crystal	symmetry	theory	computed band gap [eV]
tetragonal Sb3S2	I4/mmm, #139	sX-LDA	0.00
Mg2Ga2O5	R3m	HSE	4.13